Calculated properties

Formula	Space group	Functional	Result
rhombohedral Ag3TeS3I	R3m	r2SCAN+rVV10 shifted to the HSE06 gap	computed absorption onset relative to the band gap 0.22 eV; threshold energy for direct absorption of 10 per micrometer 2.63 eV; direct absorption coefficient at 589 nm 1.1 per μm; maximum theoretical PV efficiency for a 0.5-micrometer-thick absorber (direct absorption only) 19.3 %
monoclinic rubidium magnesium vanadium iodide RbMgVI6	C2	r2SCAN+U+rVV10 shifted to the HSE06 gap	computed absorption onset relative to the band gap 0.10 eV; threshold energy for direct absorption of 10 per micrometer 3.29 eV; direct absorption coefficient at 589 nm 5.2 per μm; maximum theoretical PV efficiency for a 0.5-micrometer-thick absorber (direct absorption only) 21.4 %
rhombohedral CrV3(PO4)6	R3	r2SCAN+U shifted to the HSE06 gap	computed absorption onset relative to the band gap 0.01 eV; threshold energy for direct absorption of 10 per micrometer 2.06 eV; direct absorption coefficient at 589 nm 12 per μm; maximum theoretical PV efficiency for a 0.5-micrometer-thick absorber (direct absorption only) 23.1 %
monoclinic Pt2SeS3	C2/m	r2SCAN+rVV10 shifted to the HSE06 gap	computed absorption onset relative to the band gap 0.39 eV; threshold energy for direct absorption of 10 per micrometer 2.18 eV; maximum theoretical PV efficiency for a 0.5-micrometer-thick absorber (direct absorption only) 19.2 %
trigonal RbAg2SbS4	P3221	r2SCAN+rVV10 shifted to the HSE06 gap	computed absorption onset relative to the band gap 0.17 eV; threshold energy for direct absorption of 10 per micrometer 2.68 eV; direct absorption coefficient at 589 nm 2.2 per μm; maximum theoretical PV efficiency for a 0.5-micrometer-thick absorber (direct absorption only) 21.4 %
tetragonal strontium bismuth fluoride Sr5Bi3F	I4/mcm	r2SCAN+rVV10 shifted to the HSE06 gap	computed absorption onset relative to the band gap 0.26 eV; threshold energy for direct absorption of 10 per micrometer 1.72 eV; direct absorption coefficient at 589 nm 21 per μm; maximum theoretical PV efficiency for a 0.5-micrometer-thick absorber (direct absorption only) 13.5 %
monoclinic Sr2Bi2O2S3	C2/m	r2SCAN shifted to the HSE06 gap	computed absorption onset relative to the band gap 0.15 eV; threshold energy for direct absorption of 10 per micrometer 3.01 eV; direct absorption coefficient at 589 nm 0.00 per μm; maximum theoretical PV efficiency for a 0.5-micrometer-thick absorber (direct absorption only) 16.1 %
triclinic MnPS4	P-1	r2SCAN+rVV10 shifted to the HSE06 gap	computed absorption onset relative to the band gap 0.26 eV; threshold energy for direct absorption of 10 per micrometer 2.25 eV; direct absorption coefficient at 589 nm 5.6 per μm; maximum theoretical PV efficiency for a 0.5-micrometer-thick absorber (direct absorption only) 24.8 %